First-principles data

compound	space group	case	functional	remark	result
B2 MgRh	-	(110) slab, 13.1 Å film	DFT (PBE)	-	near-Fermi-level density of states (DOS, window half-width ≈ 0.2 eV) 0.776 states/eV per atom
orthorhombic HfZrTiN3	Imm2	-	r2SCAN+rVV10	-	near-Fermi-level density of states (DOS, window half-width ≈ 0.2 eV) 0.376 states/eV per atom
Sb	-	(0001) film, about 11 Å thick, with Sn for the outermost Sb	DFT (PBE)	-	near-Fermi-level density of states (DOS, window half-width ≈ 0.2 eV) 0.557 states/eV per atom
LiTi2O4	Imm2	(010) surface, 8.0 Å film	r2SCAN+D3(BJ)	-	near-Fermi-level density of states (DOS, window half-width ≈ 0.2 eV) 0.283 states/eV per atom
Hf2CN	Pmmn	-	DFT (PBEsol)	-	near-Fermi-level density of states (DOS, window half-width ≈ 0.2 eV) 0.192 states/eV per atom
WRh3	P63/mmc	(0001) surface, 6.5 Å film	DFT (PBEsol)	-	near-Fermi-level density of states (DOS, window half-width ≈ 0.2 eV) 1.371 states/eV per atom
VMoH	Cm	(010) surface, 6.3 Å film	DFT (PBE)	-	near-Fermi-level density of states (DOS, window half-width ≈ 0.2 eV) 0.716 states/eV per atom
orthorhombic platinum digermanide (PtGe2)	Pnnm	-	DFT (PBE)	-	near-Fermi-level density of states (DOS, window half-width ≈ 0.2 eV) 0.339 states/eV per atom
monoclinic CoNiB2	P2_1/m	(100) slab, 3.7 Å film	DFT (PBEsol)	-	near-Fermi-level density of states (DOS, window half-width ≈ 0.2 eV) 0.872 states/eV per atom
monoclinic TiMo2S4	C2/m	-	DFT (r2SCAN)	-	near-Fermi-level density of states (DOS, window half-width ≈ 0.2 eV) 0.647 states/eV per atom
hexagonal WTiSi2	P-6m2	(010) slab, 7.4 Å film	BLYP	-	near-Fermi-level density of states (DOS, window half-width ≈ 0.2 eV) 0.838 states/eV per atom
CSi4	C2/m	(110) surface, 9.5 Å film	DFT-LDA	-	near-Fermi-level density of states (DOS, window half-width ≈ 0.2 eV) 0.253 states/eV per atom
monoclinic TiCrTe4	C2/m	freestanding sheet, 2 layers	rev-vdW-DF2	-	near-Fermi-level density of states (DOS, window half-width ≈ 0.2 eV) 0.411 states/eV per atom; highest spin moment of any atom 2.645 μB
tetragonal CdIn	P4/nmm	(110) slab, 4.5 Å film	PW91	doubtful: the k-mesh, or the interpolation on it, may be too coarse	near-Fermi-level density of states (DOS, window half-width ≈ 0.2 eV) 0.739 states/eV per atom
trigonal InPN2	P3m1	freestanding sheet, 3 layers	PBE+D3(BJ)	-	near-Fermi-level density of states (DOS, window half-width ≈ 0.2 eV) 0.214 states/eV per atom
Ti4CN3	R-3m	(11-20) surface, 4.5 Å film	DFT (PBE)	-	near-Fermi-level density of states (DOS, window half-width ≈ 0.2 eV) 0.437 states/eV per atom
trigonal PtNiTe2	P-3m1	(10-10) slab, 3.6 Å film	DFT (PBE)	-	near-Fermi-level density of states (DOS, window half-width ≈ 0.2 eV) 0.490 states/eV per atom
tetragonal YCuCoP2	I-4m2	(100) slab, 5.8 Å film	DFT (PBE)	-	near-Fermi-level density of states (DOS, window half-width ≈ 0.2 eV) 0.740 states/eV per atom
PdTa2S3Se3	Cm	sheet, 1 layer	PBE+D3(BJ)	-	near-Fermi-level density of states (DOS, window half-width ≈ 0.2 eV) 0.144 states/eV per atom
NiCu	-	film with its surfaces parallel to the (100) planes, about 8 Å thick ({111} on the underlying cubic axes), with Fe for the outermost Cu	WC	doubtful	near-Fermi-level density of states (DOS, window half-width ≈ 0.2 eV) 1.054 states/eV per atom; highest spin moment of any atom 2.815 μB
FeCoNi2	P4mm	(110) surface, 5.2 Å film	DFT (PBEsol)	-	near-Fermi-level density of states (DOS, window half-width ≈ 0.2 eV) 1.313 states/eV per atom; degree of spin polarisation around EF -68.25 %; highest spin moment of any atom 2.904 μB
cubic LuAuSn	F-43m	(110) slab, 11.8 Å film	DFT (PBE)	-	near-Fermi-level density of states (DOS, window half-width ≈ 0.2 eV) 0.437 states/eV per atom
tetragonal WGeSi	I4mm	-	DFT (PBE)	-	near-Fermi-level density of states (DOS, window half-width ≈ 0.2 eV) 0.156 states/eV per atom; Fermi velocity averaged over the Fermi surface 5.018 10⁵ m/s
rhombohedral Ba2P	R-3m	(10-11) slab, 7.8 Å film	WC	-	near-Fermi-level density of states (DOS, window half-width ≈ 0.2 eV) 0.530 states/eV per atom
α-CTa2	P-3m1	(11-20) surface, 6.2 Å film	DFT (r2SCAN)	-	near-Fermi-level density of states (DOS, window half-width ≈ 0.2 eV) 0.874 states/eV per atom
ZrTiSi2	Pmn21	-	WC	-	near-Fermi-level density of states (DOS, window half-width ≈ 0.2 eV) 0.293 states/eV per atom
monoclinic PdPtTe2	P2_1/m	(010) slab, 4.0 Å film	DFT (PBEsol)	-	near-Fermi-level density of states (DOS, window half-width ≈ 0.2 eV) 0.334 states/eV per atom
rhombohedral AlCu	R-3m	(11-20) slab, 8.3 Å film	DFT-LDA	doubtful	near-Fermi-level density of states (DOS, window half-width ≈ 0.2 eV) 0.460 states/eV per atom
SnBi	-	film with its surfaces parallel to the (001) planes, about 10 Å thick, with Zn for the outermost Sn	DFT (PBE)	doubtful	near-Fermi-level density of states (DOS, window half-width ≈ 0.2 eV) 0.561 states/eV per atom
orthorhombic FeCoNi	Imm2	(010) slab, 5.2 Å film	DFT-LDA	-	near-Fermi-level density of states (DOS, window half-width ≈ 0.2 eV) 1.394 states/eV per atom; degree of spin polarisation around EF -53.23 %; highest spin moment of any atom 2.658 μB
monoclinic Ag2CuAl	Cm	(010) slab, 8.9 Å film	DFT-LDA	-	near-Fermi-level density of states (DOS, window half-width ≈ 0.2 eV) 0.310 states/eV per atom
hexagonal CoPd	P-6m2	(11-20) slab, 6.6 Å film	DFT (PBE)	-	near-Fermi-level density of states (DOS, window half-width ≈ 0.2 eV) 1.282 states/eV per atom; degree of spin polarisation around EF -73.99 %; highest spin moment of any atom 2.029 μB